{"compound": "AgNiPS₄", "space_group": "#2", "method": "r²SCAN+rVV10", "E_form [eV atom⁻¹]": -0.31}
{"compound": "kesterite Ag₂ZnSiS₄", "method": "r²SCANh", "V/N [Å³ per atom]": 20.8}